DFT results

When a nitrogen–nitrogen defect pair (N(C)–N(i)) in 4H-silicon carbide (space group #186) (4H polytype, charge 0, on the C site with 4 Si at 1.88 to 1.90 Å, atom: C with 4 Si at 1.90 to 1.92 Å, 3.1 Å from the defect) is calculated with PBEsol ΔSCF on r²SCAN geometries (remark: such values missed their lab check), the C 1s core-level shift relative to the same site in the perfect crystal is 0.28 eV and the ΔEB(C 1s) relative to the perfect-crystal C site average is 0.30 eV. We ran HSE06 ΔSCF on r²SCAN geometries on Sn on Hf's site next to Sn on Hf's site in monoclinic HfO2 (space group P21/c) (charge 0, atom: Sn with 7 O at 2.04 to 2.41 Å, part of the defect) (remark: such values missed their lab check, which had only other elements) and found that its Sn 3d binding energy minus that of tin substituting for hafnium in charge state 0 is -0.07 eV. We ran HSE06-D3(BJ)//r²SCAN+rVV10 on the reaction Si-H* + SiCl4 → Si-SiCl3* + HCl (ligand exchange on a hydrogen-ended surface) on Si(100)-(2×1), with one H on each dimer atom (1.18 nm² cell) (remark: not checked against measurements) and found that its activation energy with respect to the adsorbed reactant is 1.98 eV, its relative energy of the transition state (zero = separated reactants) is 1.53 eV, its reverse barrier height with respect to the products in their adsorbed state is 1.56 eV and its energetic span δE, max(Ej − Ei) with state j after state i, desorption included is 1.98 eV. We ran r2SCAN meta-GGA on an O atom (bonded to 2 In, 1 Ga and 1 Zn; 2.93 Å from the defect) at an O vacancy holding two H (charge +2; as one H on metal and a hydroxyl; the missing O was bonded to 4 In; nearest metals In at 2.0 Å, In at 2.3 Å, In at 2.4 Å, In at 2.7 Å and In at 3.6 Å) in amorphous mixed oxide of indium, gallium and zinc in the atomic proportions 2:1:1 (remark: such values missed their lab check; a learned potential made the glass) and found that its ¹⁷O quadrupole coupling constant (C_Q) is -2.46 MHz and its quadrupolar asymmetry is 0.86. We ran scalar-relativistic r²SCAN on an isolated pair of neutral La and Bi atoms (lowest electronic state found, the interaction energy over the bare nuclei's repulsion) (remark: not checked against measurements; r2SCAN's free La atom has a configuration that isn't the lowest in CCSD(T); lacks spin-orbit coupling, which matters here) and found that its ratio of the interatomic potential to the unscreened nuclear Coulomb repulsion at 2 Å is 0.000233, its ratio of the interatomic potential to the unscreened nuclear Coulomb repulsion at 2.2 Å is 6.71e-05, its ratio of the interatomic potential to the unscreened nuclear Coulomb repulsion at 2.4 Å is -3.39e-05 and its ratio of the interatomic potential to the unscreened nuclear Coulomb repulsion at 2.6 Å is -8.49e-05. We ran HSE06 on r²SCAN+rVV10 geometries on charge-compensated Sr-doped tetragonal HfO2 (P42/nmc) with Sr on 6.25% of cation sites and vacancies on 3.12% of O sites (0% biaxial strain relative to the polar phase's (001) plane, lowest-energy orientation for this phase, one Hf30Sr2O62 SQS cell) (remark: not checked against measurements; the tetragonal cell is distorted, and is tetragonal only on average) and found that its calculated band gap Eg (counting any defect levels) is 5.81 eV. When one impact of a neutral 6.8 eV Xe atom on pristine Pt(111) (incident axis tilted 45° from the surface normal, two top-layer Pt atoms 1.59 and 1.69 Å off axis, slab T = 0 K, depth from the top host atom (+ below, − above)) is calculated with r²SCAN molecular dynamics (remark: one trajectory, not a mean), the projectile–nearest-atom separation at 1.3 fs is 4.44 Å, the projectile–nearest-atom separation at 24 fs is 3.89 Å, the projectile–nearest-atom separation at 44.4 fs is 3.45 Å, the projectile–nearest-atom separation at 64.9 fs is 3.09 Å, the projectile–nearest-atom separation at 85.8 fs is 2.65 Å and the projectile–nearest-atom separation at 108.6 fs is 2.27 Å. We ran CCSD(T)//PBE0-D3(BJ) on the gas-phase reaction VBr4 + H2O → VBr3(OH) + HBr (remark: not checked against measurements; the barrier from the reactants' complex may be much higher) and found that its HTS − ΣH(separated reactants) at 298 K, one step is 47.5 kJ/mol. When a shorted parallel-plate capacitor made of (0001)-oriented WZ AlN and (111)-oriented, titanium-terminated TiC electrodes (8 cation layers thick, rock-salt TiC strained to match the film, abrupt interfaces, single domain) is calculated with self-consistent HSE06 on r²SCAN+rVV10 geometries (remark: the same calculation in HSE06 missed its lab check; a hybrid is unreliable in the metal), the Φn (P pointing away from the interface) is 2.15 eV, the electron barrier height for polarization directed toward the interface is 3.06 eV, the hole Schottky barrier height with polarization pointing away from the interface is 3.54 eV and the hole Schottky barrier height with polarization pointing toward the interface is 2.64 eV. When the unimolecular gas-phase decomposition of AlCl2(NH3) to AlCl2 + NH3 is calculated with r²SCAN-D4//ωB97X-D3(BJ) (remark: not checked against measurements), the BDE(0 K) is 1.20 eV. We ran r²SCAN+rVV10 on a two-dimensional NbOBr2 monolayer with the NbOI2-type lattice (at -2% strain along the halogen-bridged axis with the other axis held, uniform polarization reversal at fixed lattice, s is the path length over all atoms) (remark: not checked against measurements) and found that its energy relative to the start at s = 0.04 Å is 3.3 meV per 8-atom cell, its energy relative to the start at s = 0.09 Å is 11.2 meV per 8-atom cell, its energy relative to the start at s = 0.14 Å is 17.5 meV per 8-atom cell, its energy relative to the start at s = 0.2 Å is 11.5 meV per 8-atom cell and its energy relative to the start at s = 0.25 Å is 8.5 meV per 8-atom cell. We ran HSE06 on r²SCAN geometries on Sn on Ga's site at the threading screw (c-type) dislocation in GaN (space group P63mc) (Burgers vector [0001], line along [0001], lowest core structure found, one defect per 10.4 Å of line) (remark: the same calculation in r2SCAN missed its lab check in Si) and found that its dislocation binding energy of the defect with charge +1, positive if attractive is 0.50 eV. We ran r2SCAN meta-GGA on an O atom (neighbours Ga at 1.91 Å (which has 3 O), Zn at 1.92 Å (4 O), Zn at 1.94 Å (3 O), Zn at 2.09 Å (4 O); 2.81 Å from the defect) at an O vacancy (charge +1; the missing O was bonded to 1 In, 1 Ga and 1 Zn; nearest metals Ga at 1.6 Å, Zn at 2.4 Å, In at 3.3 Å, Zn at 3.3 Å and Zn at 3.4 Å) in underdense amorphous InGaZnO4 of density 5.24 g/cm³ (remark: a learned potential made the glass; this form is never the stable one in HSE06) and found that its s-orbital spin population in the atom's PAW sphere is 0.007 electrons and its p-electron spin moment of the atom within its PAW sphere is 0.061 electrons. We ran ωB97M-V//ωB97X-D3(BJ) on the unimolecular gas-phase decomposition of Mo(C2H4)(CO)3 to Mo(C2H4)(CO)2 + CO (remark: not checked against measurements) and found that its BDE(0 K) is 1.75 eV. When the reaction Ru(acac)2(CO)2* → Ru(acac)(CO)2* + acac* on Ru(0001) precovered with 7.5 H per nm² (1.59 nm² cell, acac: acetylacetonate) is calculated with RPBE//rev-vdW-DF2 (remark: any barrier to entering the layer is left out; the saddle is mainly another motion than the bond's breaking), the transition-state energy referenced to the vapor-phase reactant is 1.55 eV. We ran r2SCAN meta-GGA on a gallium–nitrogen defect pair (Ga(Zn)–N(O)) in wurtzite zinc oxide (charge 0, atom: O with 1 Ga at 1.90 Å and 3 Zn at 2.00 to 2.03 Å, 1.9 Å from the defect) and found that its QTAIM atomic charge of O in the ground state is -1.29 e and its Δq_Bader(O) relative to the pristine bulk is -0.02 e. We ran scalar-relativistic ωB97M-V on the Cr–Sn pair (neutral atoms, isolated) (head-on approach along the lowest potential curve found, at the stated c.m. energy) (remark: not checked against measurements) and found that its closest-approach distance at 1 eV is 2.042 Å, its closest-approach distance at 3 eV is 1.894 Å, its closest-approach distance at 10 eV is 1.656 Å, its closest-approach distance at 30 eV is 1.405 Å, its closest-approach distance at 100 eV is 1.116 Å and its closest-approach distance at 300 eV is 0.847 Å. We ran PBEsol + spin-orbit coupling + Landauer transport on the bcc W(110) / one sheet of graphene / bcc W(110) junction (ordered from the bottom up, 8:11:8 surface-cell coincidence, maximum strain 2%, close-packed rows of each crystal rotated from the preceding one's by 11° then 11°, zigzag rows for the 2D layer) (remark: the same calculation in r2SCAN missed its lab check on sharp joins of pure metals; an idealized interface; a layer is distorted or partly rebuilt) and found that its area-normalized resistance is 3.00 fΩ m², its 1 − T̄ (T̄ = mean electron transmission probability) is 69.5 % and its Landauer conductance per unit area is 0.2320 ×10¹⁵ S/m². We ran PBE0-D3(BJ)/SMD//B3LYP-D4 on the Ge(OH)3-NH2 + H3PO4 reaction in water (Ge–N cleavage, cluster model of an oxidized Ge nitride surface) (3 added explicit waters, c(etchant) = 1 mol/L, along the associative path) (remark: this method missed its lab check) and found that its free energy of the pre-reaction complex with respect to the isolated reactants at 25 °C is -14.7 kJ/mol, its Gibbs free energy of the first transition state (Ge-O bond formation) relative to the separated reactants at 25 °C is -0.5 kJ/mol, its free energy of the adduct intermediate relative to the isolated reactants at 25 °C is -40.6 kJ/mol, its free energy of the second transition state (Ge–N bond breaking) relative to the isolated reactants at 25 °C is 1.2 kJ/mol and its Gibbs free energy of the product complex relative to the separated reactants at 25 °C is -51.2 kJ/mol. We ran r²SCAN+rVV10 with HSE06 band edges on an oxygen interstitial in AlIn3As4 (space group #215) (ordered alloy, at the chemical-potential limit that minimizes the defect formation energy, μ_O = -4.8 eV referenced to the element) (remark: a lower state may be missing; the defect may not keep this charge in a larger cell; not checked against measurements) and found that its ΔEf(q = +1) with the Fermi energy at the VBM is 3.42 eV. When substitutional Cl on the O site in amorphous In-Ga-O (In:Ga = 1:1) (avg. over sites) is calculated with HISS (remark: a learned potential made the glass; not checked against measurements; the sites that gave a value needn't be typical), the V_O filling energy per ½Cl2 (charge 0 vacant, +1 occupied, εF at the CBM, negative if energy is released) is -1.84 eV. When B bound to the Al vacancy in CoAl (cobalt aluminide) (space group #221) (B coordinated by 8 Co and 6 Al) is calculated with r2SCAN meta-GGA (remark: not checked against measurements; run without spin, though r2SCAN would give the crystal moments), the binding energy Eb between the vacancy and the B interstitial (zero-point vibrations omitted, positive if binding is favourable) is 4.44 eV and the Eb of interstitial B to the vacancy (with ZPE, Eb > 0 for attraction) is 4.55 eV. We ran harmonic transition-state theory on r²SCAN+rVV10//rev-vdW-DF2 on CH2NC* dissociation into CH2* and CN* on the Ni/Si-terminated NiSi(111) surface (remark: the same calculation in rev-vdW-DF2 missed its lab check on barriers; the surface itself rearranges) and found that its log10 k_fwd (s⁻¹) at 200 °C is -1.6, its log10 k_fwd (s⁻¹) at 300 °C is 1.1, its log10 k_fwd (s⁻¹) at 400 °C is 3.1 and its log10 of the reverse rate constant in s⁻¹ at 300 °C, per site at unit coverages is -2.5. We ran HSE06 hybrid DFT on wurtzite ZnO with Be on 25% of the cation sites (stress-free, one quasi-random Zn36Be12O48 cell) (remark: not checked against measurements; functionals disagree widely) and found that its k_t² is 1.8 %. When Rh3LuB2 (space group #191) is calculated with r²SCAN + Boltzmann transport (remark: this method missed its lab check; the mean free path is too short for Boltzmann transport to be reliable), the a-axis phonon-limited resistivity at 673 K is 213 micro-ohm cm, the ρc(673 K), phonon-limited is 39.1 micro-ohm cm and the phonon-limited electrical resistivity at 673 K, averaged over directions is 85.8 micro-ohm cm. When the aqueous oxidation of the Si-H bond of Si(SiH3)(PH2)(OH)-H (a cluster model of silicon with phosphorus) by peracetic acid (microsolvated by 3 additional H2O, c(etchant) = 1 mol/L, oxidation in multiple steps) is calculated with ωB97M-V/C-PCM//B3LYP-D4 (remark: this method missed its lab check), the free energy of the pre-reaction complex with respect to the isolated reactants at 25 °C is 25.3 kJ/mol, the ΔG_TS1 vs. isolated reactants (Si–O bond making plus 2 H transfers, T = 25 °C) is 87.3 kJ/mol, the free energy of the adduct intermediate relative to the isolated reactants at 25 °C is 77.8 kJ/mol, the Gibbs energy at 25 °C of the second activated complex (formation of H–O, scission of Si–H and O–O, transfer of hydrogen) taking the separated reactants as zero is 124.0 kJ/mol and the Gibbs free energy of the product complex relative to the separated reactants at 25 °C is -422.8 kJ/mol. When a vacant copper site in AlCu (space group #12) (cell_angle_beta 125) is calculated with DFT (PBEsol) (remark: the same calculation in r2SCAN missed its lab check on diffusion in compounds), the effective E_f of the defect in stoichiometric material at 300 °C is 0.38 eV. We ran HSE06 + transition-state theory with a kT/h prefactor on host Al-O bond close to the interface of an amorphous Al2O3 film on amorphous In3GaZn2O8 (2.8 Å into the amorphous Al2O3 from interface 2, total charge 0, reaction: Al-O + H2O → Al-OH + H-O) (remark: one path at one site in one model; the bonds that change differ from those named; may include a change elsewhere in the stack; not checked against measurements) and found that its log10 of the ZPE-corrected forward rate constant in s⁻¹ at 125 °C is 8.2 and its log10 of the ZPE-corrected forward rate constant in s⁻¹ at 400 °C is 10.3. When an ordered monolayer of the aminosilane C12H29NSi (O-H* + R-SiMe2(NMe2) → O-SiMe2R* + HNMe2, R = octyl) on (0001)-oriented alpha-quartz SiO2 substrate with 9.7 geminal surface hydroxyls per nm² (molecular coverage 1.95 nm⁻², 2 per periodic cell) is calculated with BEEF-vdW on rev-vdW-DF2 geometries (remark: not checked against measurements), the energy of reaction per attached molecule starting from the unfunctionalised substrate and the gas (negative if downhill) is -0.97 eV. When the etch step (*Ge)2GeF2 + HF(g) + NH3(g) → (*Ge)GeF3 + *GeH + NH3(g) (HF breaking the Ge-Ge back bond, with NH3 as the proton's relay; once the site has reacted with 1 HF) on Ge(111) with a monolayer of H (one on each outermost Ge atom) (simulation cell of 1.25 nm²) is calculated with r²SCAN+rVV10 (remark: not checked against measurements), the total adsorption energy of the two co-adsorbed reactants (negative for exothermic adsorption) is -1.12 eV, the ΔE_rxn with reactants and products at infinite separation is -0.09 eV, the energy of the adsorbed products relative to the separated reactants is -0.40 eV and the desorption energy of the gas-phase product is 0.31 eV. When Sn3GaZr5 (space group #193) (geometry optimized at the r²SCAN level) is calculated with HSE06 + Boltzmann transport with a constant mean free path (remark: not checked against measurements), the orbital MR (B ⊥ I, Bλ = 100 T nm, three-axis average) is 4.1 %, the orbital MR (B ⊥ I, Bλ = 1000 T nm, three-axis average) is 80 %, the ordinary (orbital) longitudinal magnetoresistance averaged over three axes at a field–mean-free-path product of 100 T nm is 1.7 % and the ordinary (orbital) longitudinal magnetoresistance averaged over three axes at a field–mean-free-path product of 1000 T nm is 23 %. When a titanium interstitial in ferroelectric lithium niobate (using elemental reference phases for the atomic chemical potentials) is calculated with r²SCAN with HSE06 band edges (remark: a lower state may be missing; the guest may have taken a host atom's site; not checked against measurements), the E_form (EF at midgap) is -6.90 eV and the preferred defect charge q with the electron chemical potential at mid-gap is 4 e.